Q: What does MN12-SX give for Ga₃AlN₂Sb₂ in P3m1, no. 156?
A: The computed E_gap is 0.00 eV.

Task: estimate the TM result for In4NAs3 in Cm.
Answer: computed E_gap 0.00 eV